[rev-vdW-DF2] the reaction SiH3Cl* → SiH3* + Cl* on Ru/Si-terminated CsCl-type RuSi(110) precovered with 2.1 tmm per nm², 0.97 nm² cell, tmm: trimethylenemethane (remark: this method missed its lab check on clean surfaces' barriers; the barrier may be too high, as the path starts above the reactants' lowest state; the path may rise further; only an estimate, as no saddle converged): reverse activation energy relative to the separately adsorbed products = 0.61 eV, TS energy vs. gas-phase reactant = -1.11 eV
[RPBE//rev-vdW-DF2] step HCOOH* → COOH* + H* on hfac-precovered Ru(0001) (1.3 hfac/nm²), 1.59 nm² cell, hfac: hexafluoroacetylacetonate: reverse activation energy relative to the separately adsorbed products = 0.98 eV
[optB88-vdW//rev-vdW-DF2] the reaction Mo(C6H6)* → Mo(cyclo[CCHCHCHCHCH])* + H* on Si-terminated Mo3Si(110) precovered with 17.7 Si per nm², 1.35 nm² cell (remark: the same calculation in rev-vdW-DF2 missed its lab check on clean surfaces' barriers; the surface itself rearranges; the layer rearranges into a lower form than its reference; the barrier may be far too high, as the path may not begin at the reactant's lowest pose; the search may have missed a lower arrangement of the layer; the barrier may be too low, as DFT didn't follow the whole path): reverse activation energy relative to the separately adsorbed products = 1.61 eV
[r2SCAN+rVV10//rev-vdW-DF2] splitting of adsorbed CO into adsorbed carbon and oxygen atoms on the molybdenum (110) surface already carrying 8.9 chlorine atoms per square nanometer, supercell area of 1.12 nm² (remark: the same calculation in rev-vdW-DF2 missed its lab check on clean surfaces' barriers; the surface itself rearranges; the layer rearranges into a higher form than its reference, and a lower one may exist; the barrier may be too high, as the path starts above the reactants' lowest state): reverse activation energy relative to the separately adsorbed products = 3.03 eV